* RbAg2BrCl2 (No. 11): r2SCAN+rVV10 E_above_hull 46 meV/atom, cohesive energy (E_coh) 2.97 eV atom⁻¹, D_calc 4.54 g/cm³